DFT results

## hydroxylated monoclinic HfO2(001), with 7.6 bridging OH per nm², reaction O-H* + ZrCl4 → O-ZrCl3* + HCl (first ligand exchange), A_cell = 1.06 nm²
r2SCAN+rVV10 results
zero-point vibrational energy (ZPVE) correction to the barrier from the adsorbed state: -0.12 eV
zero-point energy correction to the transition-state energy relative to the separated reactants: -0.09 eV
vibrational zero-point contribution to the adsorption energy ΔE_ads in the pre-reaction complex: 0.03 eV
reaction zero-point energy change ΔZPE (infinitely separated reactants to infinitely separated products): -0.10 eV

## InGaZnO4 (IGZO) [P2/m, No. 10], Li–F complex (Li_Zn–F_O), Ga and Zn ordered in rows, charge +2, spin 1, on the O site with 3 In and 1 Zn at a mean 2.12 Å, about C1 symmetry, nucleus: F with 1 Li at 2.04 Å and 3 In at 2.29 to 2.33 Å, part of the defect, 2.79 Å from the atom with the most spin
r2SCAN on HSE06 geometries results
remark: in a test radical the isotropic part was over 25% off the all-electron value
¹⁹F isotropic hfc constant: -1.83 MHz
anisotropic hf coupling A_aniso of ¹⁹F (A∥ = A_iso + 2A_aniso): -5.10 MHz

## amorphous SiO2 with 4.1 OH per nm², reaction O-H* + CCTBA → O-Co2(CO)6(C6H10·H)* (CCTBA = dicobalt hexacarbonyl tert-butylacetylene), 1.45 nm² cell
r2SCAN+rVV10 results
remark: not checked against measurements; one patch of a glass that a learned potential made; the reference surface relaxed to a lower form; the slab has a lower form
reaction energy from the separated reactants to the adsorbed products: -0.41 eV

## bare Ru(0001), reaction [C4H9S]* + HfCp(NMe2)3 → NMe2* + [C4H9S]Hf(C5H5)(NMe2)2 (HfCp(NMe2)3 = (cyclopentadienyl)tris(dimethylamido)hafnium) at a full inhibitor layer of butanethiol (bound by BuSH → C4H9S* + ½ H2; 5.7 per nm²), 1.57 nm² cell
rev-vdW-DF2//r2SCAN+rVV10 results
remark: not checked against measurements; a structure isn't fully relaxed; a surface atom is drawn up, over an unknown barrier; an inhibitor lifts off the surface, over an unknown barrier; from a constrained structure, not a true saddle
energy of the transition state with respect to the separated reactants: 6.05 eV
ΔE‡ (from the adsorbed state): 6.64 eV

## Cl-capped silicon (100)-(2×1) surface, one Cl on each atom of the dimers, reaction Si2H6 → SiH2(SiH3)* + H* (opening one of the surface's Si-Si bonds), in-plane cell area 1.18 nm²
rev-vdW-DF2//r2SCAN+rVV10 results
remark: r2SCAN+rVV10 missed its lab check on barriers; a higher saddle may lie on the way; a lower, reacted state exists
ΔE‡ (from the adsorbed state): 2.03 eV

## splitting of Mo(C6H6)(CO)* into Mo(CO)* and C6H6* on the (110) face of molybdenum with preadsorbed oxygen at 8.0 × 10¹⁴ cm⁻², slab cell with a surface area of 1.12 nm²
harmonic transition-state theory on r2SCAN+rVV10//rev-vdW-DF2 results
remark: the same calculation in rev-vdW-DF2 missed its lab check on clean surfaces' barriers; the layer rearranges into a higher form than its reference, and a lower one may exist; the barrier may be too high, as the path starts above the reactants' lowest state; only an estimate, as no saddle converged
log10 of the forward rate constant in s⁻¹ at 200 °C: -10.5
log10 of the forward rate constant in s⁻¹ at 300 °C: -6.4
log10 of the forward rate constant in s⁻¹ at 400 °C: -3.6
common logarithm of the rate constant of the back reaction in s⁻¹ per site, at 300 °C and unit coverages: -1.4